{"formula": "tetragonal CuCd15Ge15BiAs32", "sg": "P-4, #81", "xc": "HSEsol", "D_calc [g cm⁻³]": 5.72, "energy relative to competing phases [meV per atom]": 18}
{"formula": "orthorhombic CsBiMoO6", "sg": "Pnma, #62", "xc": "r2SCAN+U", "D_calc [g cm⁻³]": 5.96, "energy relative to competing phases [meV per atom]": 53}
{"formula": "rhombohedral Sr3SnTe4", "sg": "R3m, #160", "xc": "r2SCAN+rVV10", "D_calc [g cm⁻³]": 5.07, "energy relative to competing phases [meV per atom]": 13, "E_coh [eV per atom]": 4.00}
{"formula": "3R-molybdenum ditelluride", "xc": "r2SCAN+rVV10", "D_calc [g cm⁻³]": 7.53, "energy relative to competing phases [meV per atom]": -75, "E_coh [eV per atom]": 3.97, "experimental value": "MoTe2 (P63/mmc): cohesive energy = 4.05 eV per atom (heats of formation); MoTe2 (hexagonal, P63/mmc): density = 7.7 g/cm³ (298 K)"}
{"formula": "tetragonal Ni5Sn12", "sg": "P4/mmm, #123", "xc": "r²SCAN", "D_calc [g cm⁻³]": 7.92, "energy relative to competing phases [meV per atom]": 31, "E_coh [eV per atom]": 3.76, "Fermi-level density of states [per eV per atom]": 0.38}
{"formula": "tetragonal Mg2Zr3N5", "sg": "I4/mmm, #139", "xc": "GGA-PBEsol", "D_calc [g cm⁻³]": 5.76, "energy relative to competing phases [meV per atom]": 21, "Fermi-level density of states [per eV per atom]": 0.13}
{"formula": "trigonal zinc titanium nitride (ZnTiN2)", "sg": "P3m1, #156", "xc": "r²SCAN", "D_calc [g cm⁻³]": 5.54, "energy relative to competing phases [meV per atom]": 44, "E_coh [eV per atom]": 4.95}
{"formula": "Zn8Ti12N9", "sg": "P-1", "xc": "r²SCAN", "D_calc [g cm⁻³]": 5.96, "energy relative to competing phases [meV per atom]": 15, "E_coh [eV per atom]": 5.12, "Fermi-level density of states [per eV per atom]": 0.39}
{"formula": "trigonal zirconia (ZrO2)", "sg": "P-3m1, #164", "xc": "r2SCAN+rVV10", "D_calc [g cm⁻³]": 4.87, "energy relative to competing phases [meV per atom]": 314, "E_coh [eV per atom]": 7.38, "experimental value": "ZrO2 (monoclinic, P21/c): cohesive energy = 7.63 eV per atom (atomization enthalpy at 298 K, thermochemical cycle); ZrO2 (α, P21/c): density = 5.68 g/cm³"}
{"formula": "triclinic Ag8MnGa7O8SeS7", "sg": "P1, #1", "xc": "r²SCAN", "D_calc [g cm⁻³]": 5.11}
{"formula": "monoclinic NaNi30Zn20InGe4", "sg": "C2/m, #12", "xc": "r²SCAN", "D_calc [g cm⁻³]": 8.79, "energy relative to competing phases [meV per atom]": 68, "E_coh [eV per atom]": 3.54, "Fermi-level density of states [per eV per atom]": 0.41}
{"formula": "Sc5Hf3", "sg": "Amm2", "xc": "r²SCAN", "D_calc [g cm⁻³]": 6.70, "E_coh [eV per atom]": 4.87, "Fermi-level density of states [per eV per atom]": 1.306}
{"formula": "AcZr35", "sg": "P-6m2", "xc": "r²SCAN", "D_calc [g cm⁻³]": 6.61, "energy relative to competing phases [meV per atom]": 49, "E_coh [eV per atom]": 5.58, "Fermi-level density of states [per eV per atom]": 0.80}
{"formula": "monoclinic ThBi3N", "sg": "P2_1/m, #11", "xc": "r2SCAN+rVV10", "D_calc [g cm⁻³]": 10.09, "energy relative to competing phases [meV per atom]": 97, "E_coh [eV per atom]": 4.54, "Fermi-level density of states [per eV per atom]": 0.16}
{"formula": "cubic Pd5Sn8", "sg": "Pm-3m, #221", "xc": "r²SCAN", "D_calc [g cm⁻³]": 8.79, "E_coh [eV per atom]": 3.88, "Fermi-level density of states [per eV per atom]": 0.392}
{"formula": "hexagonal Re3TcC2", "sg": "P-6m2, #187", "xc": "r²SCAN", "D_calc [g cm⁻³]": 16.40, "energy relative to competing phases [meV per atom]": 69, "E_coh [eV per atom]": 7.37, "Fermi-level density of states [per eV per atom]": 0.43}